crystal & symmetry & theory & volume [Å³ per atom] \\
\hline
Ir3Au2 & R-3m & DFT-r2SCAN & 15.5 \\